First-principles data

Ba$_2$LuVO$_6$ [No. 225]; DFT (r2SCAN); magnetic moment 0.00 μB per atom
Mo$_4$SSe$_5$Te$_2$ [No. 156], (0001) biaxial strain, ε = +0.8%; PBE+D3(BJ); energy relative to the unstrained cell 1.501 meV/atom; mean in-plane stress, positive in tension 1.634 GPa